Computed values

r2SCAN+rVV10 gives Cs2Pb2Te2Se (space group C2/m, #12) a mean energy of the filled tellurium 5s states measured from the valence band edge of -10.78 eV, a n(Te 5p) per atom summed over filled states of 4.6, a mean energy of the filled tellurium 5p states measured from the valence band edge of -2.13 eV, a n(Se 4p) per atom summed over filled states of 4.9 and a mean energy of the filled selenium 4p states measured from the valence band edge of -2.12 eV.

HSE06 hybrid DFT gives pyrochlore gadolinium iridate a computed E_g (one spin channel) of 3.47 eV.